Simulation summary

Rh2CrAl (space group P4/mmm); DFT-r2SCAN; interband imaginary permittivity ε″ at 0.5 eV: 69; interband imaginary permittivity ε″ at 0.75 eV: 45; interband imaginary permittivity ε″ at 1 eV: 40; interband imaginary permittivity ε″ at 1.25 eV: 35; interband imaginary permittivity ε″ at 1.5 eV: 23; interband imaginary permittivity ε″ at 2 eV: 21